We ran WC on a WC-type HfS(112̄0) slab (6.7 Å film) (remark: doubtful: it includes the strain energy of another functional's geometry) and found that its surface energy is 2.08 J/m².
When an AlInSe₂(001) slab (space group No. 15) (22.1 Å film) is calculated with hybrid DFT (HSE06), the surface energy is 0.40 J/m².
We ran DFT (LDA) on an AlCuFeTi(110) slab (space group No. 216) (12.4 Å film) (remark: doubtful: it includes the strain energy of another functional's geometry) and found that its surface energy is 2.25 J/m².
When the (001) surface of Ti4O5 (space group I4/m) (8.3 Å film) is calculated with PET-OMat-S (machine-learned potential), the surface energy is 0.83 J/m².
We ran PET-MAD-S 1.6 (machine-learned potential) on the (11-20) surface of BaAg2 (space group P6/mmm) (12.0 Å film) and found that its surface energy is 0.65 J/m².
When the (100) surface of La2PdZn (space group P21/m) (11.1 Å film) is calculated with hybrid DFT (HSE06) (remark: doubtful: it includes the strain energy of another functional's geometry), the surface energy is 0.66 J/m².
We ran DFT (PBEsol) on an Al₂ZnTi₃(110) slab (space group No. 123) (7.9 Å film) and found that its surface energy is 1.86 J/m².
We ran DFT (PBEsol) on an Al₂B₃P₄As(112̄0) slab (space group No. 160) (5.2 Å film) and found that its surface energy is 1.01 J/m².